DFT results

* CoI₃ (#148), at a pressure of 6 GPa: LDA theoretical minimum direct energy gap 0.486 eV
* Al₂CaTe₄ (#97), lattice parameters set to SrAl₂Te₄ values: PBEsol+D3(BJ) theoretical minimum direct energy gap 1.435 eV
* CsLaSeTe (#160): evGW0@PBEsol theoretical minimum direct energy gap 3.375 eV
* AgLiS (#216): r²SCAN theoretical minimum direct energy gap 0.955 eV
* CdI2-type silicon disulfide: MS1 theoretical minimum direct energy gap 2.562 eV
* GeC (germanium carbide) (#187), (0001) in-plane biaxial strain of -3%: GLLB-SC theoretical minimum direct energy gap 2.181 eV
* thortveitite-type indium disilicate, [010] axis strained uniaxially by -1.6%: evGW0@r2SCAN theoretical minimum direct energy gap 5.726 eV
* Al₂C₂Sr (#164): HSE06 theoretical minimum direct energy gap 2.096 eV